r²SCAN+rVV10 predicts that the etch step (*Si)GeH3 → *SiH + GeH2(g) (GeH2 leaving) on Si(111) with one H bonded to every outermost Si atom (1.15 nm² supercell) has a ZPE correction to ΔE_r to the separated products of -0.13 eV.
r²SCAN+rVV10 predicts that the reaction H(g) + H* → H2(g) (abstraction by a radical) at a surface Si atom on H-covered Si0.5Ge0.5(001)-2×1, strained to the lattice of Si (−2.0%) (2.36 nm² cell) (remark: one random arrangement of the alloy) has a difference in zero-point energy between the separated products and the separated reactants (products minus reactants) of 0.06 eV.
r²SCAN+rVV10 gives the etch step (*N)SiF3 + HF(g) + NH3(g) → *NH + NH3(g) + SiF4(g) (HF breaking the last Si-N back bond, with NH3 as the proton's relay; once the site has reacted with 2 HF) on amorphous Si3N4 with 4.3 F and 4.3 NH per nm² (at the Si that starts bonded to F at 1.57, F at 1.58, F at 1.58 and N at 1.67 Å, whose 1.67 Å bond breaks, 1.16 nm² cell) (remark: its edge-sharing tetrahedra may be unusually reactive; one patch of a glass that a learned potential made; one site of one small amorphous model; the surface is metastable, as it has a lower form) a zero-point correction ΔE_ZPE to the energy of reaction from isolated reactants to isolated products of 0.07 eV.